When interstitial Na in Na2Si2O5 (P21/c) is calculated with r2SCAN meta-GGA, the binding energy (BE) of one additional Na atom is -1.70 eV, the relaxation volume Ω_rel of an interstitial sodium atom is 27.2 Å3, the insertion voltage for a single Na atom is -1.70 V, the Na-induced change in net cell magnetic moment (one atom added) is 0.00 μ_B and the insertion voltage of the first Na atom is -1.70 V.